Calculated properties

CAM-B3LYP predicts that SnBrI₃ (P2₁) (at p = 4 GPa) has a calculated smallest direct gap of 4.561 eV.
LDA predicts that chalcopyrite ZnGeP₂ (I-42d) has a calculated smallest direct gap of 1.178 eV. Measurements on it find a smallest direct gap of 2.39 eV (300 K, reflectance spectra).
PBEsol gives Pt₂P₃N (P2₁) (uniaxial strain ∥ [010]: -3%) a calculated smallest direct gap of 0.925 eV.
MN15 predicts that Ca2BiBr (R-3m) (+2% uniaxial strain along [0001], other dimensions held) has a calculated smallest direct gap of 1.766 eV.